Calculated properties

1. IrPd2Al8 [C2/m]: r2SCAN ΔHf -0.57 eV/atom
2. Y3Ni2Rh4 [P-1]: r2SCAN ΔHf -0.66 eV/atom
3. RbGa(NH2)4 [P4/n]: r2SCAN+rVV10 ΔHf -0.45 eV/atom
4. Co8O2(AsO6)(AsO4)2 [C2/m]: r2SCAN+U ΔHf -1.35 eV/atom
5. CoMn5(PO4)6 [P1]: r2SCAN+U ΔHf -2.22 eV/atom
6. W3Te4S2 [P3m1]: r2SCAN+rVV10 ΔHf -0.27 eV/atom
7. La4Mg [R-3m]: r2SCAN ΔHf -0.01 eV/atom
8. Sc3AuO [I4/mcm]: r2SCAN ΔHf -1.79 eV/atom
9. AgBi(IO3)4 [Cc]: r2SCAN+rVV10 ΔHf -0.53 eV/atom
10. Y4FeZn [C2/c]: r2SCAN ΔHf -0.03 eV/atom
11. Rb3Ag2NiF9 [P-3m1]: r2SCAN+U ΔHf -2.26 eV/atom
12. Hf3TaMn8 [P1]: r2SCAN ΔHf -0.14 eV/atom
13. La2Pt4ZnGa3 [P-4m2]: r2SCAN ΔHf -1.03 eV/atom
14. Fr2TlCuBr6 [Fm-3m]: r2SCAN+rVV10 ΔHf -1.19 eV/atom
15. Ca5Ga [P4/mmm]: r2SCAN ΔHf -0.17 eV/atom
16. Hf10RuSb5 [I422]: r2SCAN ΔHf -0.56 eV/atom
17. KAgHfSeS2 [P21/m]: r2SCAN ΔHf -1.35 eV/atom
18. Sc12Ni5Zn [Immm]: r2SCAN ΔHf -0.32 eV/atom
19. VNiAs2 [Pnma]: r2SCAN ΔHf -0.41 eV/atom
20. NaSr2Cd2Sb3 [Pnma]: r2SCAN+rVV10 ΔHf -0.81 eV/atom
21. RhPtSn [P63/mmc]: r2SCAN ΔHf -0.37 eV/atom
22. CaAg2F5 [Pbcn]: r2SCAN ΔHf -2.26 eV/atom
23. Ca5Rh2Sn [I4/mcm]: r2SCAN ΔHf -0.52 eV/atom
24. BaYAgS3 [Cmcm]: r2SCAN ΔHf -1.91 eV/atom
25. Ba2YHO3 [P4/nmm]: r2SCAN ΔHf -2.73 eV/atom
26. C3H14AgClN6OS3 [P-1]: r2SCAN+rVV10 ΔHf -0.39 eV/atom
27. PrRu3B2 [P6/mmm]: r2SCAN ΔHf -0.42 eV/atom
28. Ba2Pt2InSn3 [Cm]: r2SCAN ΔHf -0.81 eV/atom
29. Y2PdGa6 [Fm-3m]: r2SCAN ΔHf -0.66 eV/atom
30. Hf6PtZn5 [Immm]: r2SCAN ΔHf -0.34 eV/atom
31. TaPt3 [P63/mmc]: r2SCAN ΔHf -0.74 eV/atom
32. La6Pd2O [P21/c]: r2SCAN ΔHf -1.04 eV/atom